First-principles data

When δ′-Ti2N (space group I41/amd) (+3% biaxial strain in the (001) plane, other dimensions held) is calculated with DFT-PBEsol, the average nearest-neighbour interatomic distance is 2.025 angstrom, the d_min(N–first shell) is 2.025 angstrom and the distance from N to its farthest first-shell neighbor is 2.121 angstrom. When YScTa2O8 (space group C2) (+4.5% [100]/[010] shear strain) is calculated with DFT (LDA), the average nearest-neighbour interatomic distance is 1.946 angstrom, the d_min(O–first shell) is 1.861 angstrom and the distance from O to its farthest first-shell neighbor is 1.958 angstrom. When ordered CsGeCl1.5Br1.5 (space group P4mm) (at the lattice parameters of Cs2Sn2Cl3Br3) is calculated with DFT-PBEsol, the average nearest-neighbour interatomic distance is 2.877 angstrom and the average Ge-site bond length (6 nearest neighbors) is 2.834 angstrom. We ran DFT-PBEsol on ordered In0.8Al0.2Sb (space group Imm2) (+1.12% [100]/[001] shear strain) and found that its average nearest-neighbour interatomic distance is 2.759 angstrom, its d_min(Al–first shell) is 2.673 angstrom and its distance from Al to its farthest first-shell neighbor is 2.717 angstrom. When Zr11VO24 (space group Pmm2) (biaxially strained by +3% in the (001) plane, cell otherwise fixed) is calculated with DFT-PBE, the average nearest-neighbour interatomic distance is 2.061 angstrom, the d_min(O–first shell) is 1.850 angstrom and the distance from O to its farthest first-shell neighbor is 2.750 angstrom. When MgSn5O6 (space group P3m1) (at the lattice parameters of MgZn5O6) is calculated with DFT-PBE, the average nearest-neighbour interatomic distance is 2.015 angstrom and the average Sn-site bond length (4 nearest neighbors) is 2.124 angstrom. We ran DFT-PBEsol on Hf2Au (space group I4/mmm) (at the lattice parameters of Hf2Cu) and found that its average nearest-neighbour interatomic distance is 2.844 angstrom and its average Au-site bond length (12 nearest neighbors) is 2.941 angstrom. When ditantalum pentoxide (space group Pmmn) (biaxially strained by -1.5% in the (001) plane, cell otherwise fixed) is calculated with DFT-PBE, the average nearest-neighbour interatomic distance is 1.902 angstrom, the d_min(O–first shell) is 1.868 angstrom and the distance from O to its farthest first-shell neighbor is 2.189 angstrom. When HfZr3O8 (space group P-4m2) (+6.75% shear strain between [001] and [110]) is calculated with DFT-PBEsol, the average nearest-neighbour interatomic distance is 2.064 angstrom, the d_min(O–first shell) is 2.055 angstrom and the distance from O to its farthest first-shell neighbor is 2.075 angstrom. When a 2D sheet of CoCrS2I2 is calculated with DFT-PBEsol, the average nearest-neighbour interatomic distance is 2.397 angstrom, the thickness between the outermost atoms is 5.817 angstrom, the a-axis lattice constant is 3.568 angstrom, the unit cell dimension b is 4.497 angstrom and the average I-site bond length (2 nearest neighbors) is 2.616 angstrom. When Ga3AlN4 (space group Cm) (+3% biaxial strain in the (100) plane, other dimensions held) is calculated with DFT-PBE, the average nearest-neighbour interatomic distance is 1.970 angstrom, the d_min(Al–first shell) is 1.936 angstrom and the distance from Al to its farthest first-shell neighbor is 1.966 angstrom. We ran DFT-PBEsol on CdHgZnS3 (space group P3m1) (+6.75% [1-100]/[11-20] shear strain) and found that its average nearest-neighbour interatomic distance is 2.418 angstrom, its d_min(Cd–first shell) is 2.495 angstrom and its distance from Cd to its farthest first-shell neighbor is 2.498 angstrom.